the first transition state in the aqueous oxidation of the Si-Si bond of Si(OH)-Si at a corner of a ten-atom cage cut from silicon and capped with H, as on a (111) face (a cluster model of silicon) by HO2⁻, 3 further explicit waters, etchant at 1 mol/L, multistep oxidation; at this point: Si-O forms | B3LYP-D4/C-PCM | Si–Si distance to the leaving group 2.407 angstrom | magnitude of the imaginary wavenumber 118 1/cm | bond-forming Si–O distance 2.428 angstrom | bond angle between the attacking and departing groups 175 °
α-In2Se3-type Ga2Se3 monolayer, at +4% biaxial strain, uniform polarization reversal at fixed lattice, starting with the fourfold metal below and sixfold above, s is the path length over all atoms | r2SCAN+rVV10 (remark: not checked against measurements) | electrostatic potential difference at s = 2.17 Å (top vacuum minus bottom vacuum) -0.15 V | electrostatic potential difference at s = 2.46 Å (top vacuum minus bottom vacuum) 0.00 V